Compound & System & Functional & Remark & Ga 1s binding energy shift without final-state effects, relative to the Ga average in the defect-free film [eV] & Initial-state ΔBE(Ga 1s) vs. the same atom without the defect [eV] \\
\hline
amorphous InGaZnO4 of low density (5.24 g/cm³) & Ga atom (bonded to 4 O; 3.48 Å from the defect) at interstitial H (charge +1; as a hydroxyl; nearest metals Ga at 2.4 Å, Ga at 2.5 Å, Ga at 2.5 Å, Ga at 2.6 Å and Zn at 2.8 Å) & r²SCAN & not checked against measurements; a learned potential made the glass; without the cell's charged background, about 0.2 eV higher per unit of positive charge; with the core hole its sign may differ & 0.10 & 0.09 \\